formula & space group & system & theory & remark & result \\
\hline
amorphous SiO₂ with 4.1 OH/nm² & - & reaction O-H* + HfCl4 → O-HfCl3* + HCl at a full inhibitor layer of dichlorodimethylsilane (bound by SiMe2Cl2 + H* → SiC2H6Cl* + HCl; 2.8 per nm²), less one molecule per cell,, in-plane cell area 1.45 nm², pressure of the gas 10 Pa & transition-state theory on rev-vdW-DF2//r2SCAN+rVV10 & not checked against measurements; one patch of a glass that a learned potential made; the slab has a lower form; with estimated vibrations & log10 of the net rate per site in s⁻¹, ignoring competing reactions (150 °C) 0.0; log10 of the net rate per site in s⁻¹, ignoring competing reactions (250 °C) -0.1; log10 of the net rate per site in s⁻¹, ignoring competing reactions (350 °C) -0.2 \\
amorphous Al₂O₃ surface with 7.2 F atoms per nm² & - & reaction MoF6 → MoF5* + F*, in-plane cell area 1.11 nm², pressure of the gas 10 Pa & transition-state theory on rev-vdW-DF2//r2SCAN+rVV10 & this method missed its lab check on sticking probabilities; a lower, reacted state exists; one patch of a glass that a learned potential made; the slab has a lower form & log10 of the reverse rate constant in s⁻¹ (250 °C) 11.1 \\
the gas-phase dissociative electron attachment e⁻ + CH2SiH3 → SiH2CH2 + H⁻ & - & parent molecule: silylmethyl radical & PBE0-D3(BJ)//ωB97X-D3(BJ) & not checked against measurements & thermochemical threshold energy at 0 K 1.84 eV \\
calcium disilicide & R3̄m, rhombohedral & C_{Si}, 6c Si position, closest atom Si at 2.38 Å & PBEsol + defect scattering theory & not checked against measurements & residual resistivity in the dilute limit (averaged over directions) 27.3 μΩ cm per at.% \\
gaseous IrI(CO)2 & - & name: dicarbonyliodoiridium & ωB97X-D3(BJ) & - & Ir-I distance 2.518 Å; Ir-C distance (center to ligand) 1.834 Å; C-Ir-C angle 85 degrees; smallest C-Ir-I angle 134 degrees; largest C-Ir-I angle 141 degrees \\
the reaction COH* → CO* + H* on Rh(211) & - & - & r2SCAN+rVV10//rev-vdW-DF2 & the same calculation in rev-vdW-DF2 missed its lab check; the slab's lower magnetic state isn't used & activation barrier from the adsorbed reactant 0.35 eV \\
single gas-phase pair of neutral S and Ar atoms & - & lowest-lying state found, unrestricted orbitals & scalar-relativistic r2SCAN & - & expectation value of S² (0.45 Å apart) 0.00; expectation value of S² (0.5 Å apart) 0.00; expectation value of S² (0.6 Å apart) 0.00; expectation value of S² (0.7 Å apart) 6.01; expectation value of S² (0.8 Å apart) 6.01; expectation value of S² (0.9 Å apart) 0.00 \\
alpha-zirconium diantimonide & - & crystal structure from r2SCAN, cell edges c, a, b in order of increasing length & PBEsol & - & ballistic conductance per area (across the (001) plane) 0.0977 ×10¹⁵ S/m²; ballistic conductance per area (across the (100) plane) 0.0724 ×10¹⁵ S/m²; ballistic conductance per area (across the (010) plane) 0.128 ×10¹⁵ S/m²; ballistic conductance per area (across the (110) plane) 0.0916 ×10¹⁵ S/m²; ballistic conductance per area (across the (101) plane) 0.0967 ×10¹⁵ S/m²; ballistic conductance per area (across the (011) plane) 0.100 ×10¹⁵ S/m² \\
fragmentation of surface-bound Ru(cyclo[CH₂CHCHCHCHCH]) into Ru and cyclo[CH₂CHCHCHCHCH] adsorbates on aluminum-terminated RuAl(100) & - & - & RPBE//rev-vdW-DF2 & this method puts whole depositions too far uphill & reaction energy (each species adsorbed separately) 0.79 eV \\
the reaction SiHF3* → SiHF2* + F* on Ni-terminated δ-Ni2Si(100) (axes b < a < c) & - & - & harmonic transition-state theory on RPBE//rev-vdW-DF2 & it probably has a faster way to split & log10 of the forward rate constant in s⁻¹ (200 °C) 4.0; log10 of the forward rate constant in s⁻¹ (300 °C) 5.5; log10 of the forward rate constant in s⁻¹ (400 °C) 6.6; log10 of the backward rate constant in s⁻¹ (300 °C, per site at unit coverages) 6.7; log10 of the reaction probability per collision from the gas (300 °C) -7.3 \\
amorphous-phase InGaZnO₄ & - & In atom (bonded to 5 O; 3.98 Å from the defect) at an O vacancy (charge +2; the missing O was bonded to 2 In and 1 Zn; nearest metals Zn at 2.0 Å, In at 2.1 Å, In at 2.3 Å, Zn at 2.7 Å and Zn at 3.1 Å) & LAK on r2SCAN geometries & such values missed their lab check, which had only other elements; a learned potential made the glass & quadrupole coupling C_Q of ¹¹⁵In 329 MHz \\
As on S's site in free-standing monolayer 1T-HfS2 & - & - & r2SCAN+rVV10 & a lower bound, as the guest's own compounds aren't counted; not checked against measurements & formation energy when neutral (Hf-rich, with As from solid As) 0.59 eV; formation energy when neutral (S-rich, with As from solid As) 3.19 eV \\
free-standing wz-GaN(112̄0) (bulk space group P6_3mc, thickness of 11 cation layers) & - & pristine surface & r2SCAN on r2SCAN+rVV10 geometries & not checked against measurements & surface energy (mean of both faces) 1.96 J/m²; energy relative to the bulk wurtzite (P63mc) phase 318.8 meV per cation; magnitude of the difference between its faces' vacuum levels 0.00 eV \\
GaAl₇N₈ (gallium aluminum nitride) & Cm, monoclinic & Coᵢ, chemically ordered alloy & DD-RSH-CAM & a lower state may be missing; a further charge may be stable; this method missed its lab check & highest stable charge 2 e \\
gaseous GaCl(OH)2 & - & name: chlorodihydroxogallium & ωB97M-V//ωB97X-D3(BJ) & - & change in the cation's energy on relaxing from the neutral's geometry -0.82 eV \\
amorphous In-Ga-Zn-O (In:Ga:Zn = 2:2:1) & - & O atom (bonded to 2 In and 2 Zn; 3.12 Å from the defect) at interstitial H (charge -1; as H on metal; nearest metals In at 1.8 Å, Ga at 1.9 Å, Zn at 3.3 Å, In at 3.4 Å and In at 3.4 Å) & r2SCAN & such values missed their lab check; a learned potential made the glass; usually not the lowest form at this charge; includes a lasting rearrangement of the glass & quadrupole coupling C_Q of ¹⁷O 2.28 MHz; field-gradient asymmetry η 0.78 \\